Computed values

We ran DFT-r2SCAN on an Al dangling bond (backed by three N) with added O near the interface of Si3N4 on the polar faces of Al0.25Ga0.75N (0.7 Å into the Al0.25Ga0.75N from interface 1, the metal face, (0001), of Al0.25Ga0.75N against Si3N4) (remark: one site in one model; shallow levels aren't counted; a lower structure may be missing; the passivant also bonds to other atoms; the defect moves or rebonds away from this site) and found that its stable charge state q for E_F anywhere in the Al0.25Ga0.75N band gap is -1 e.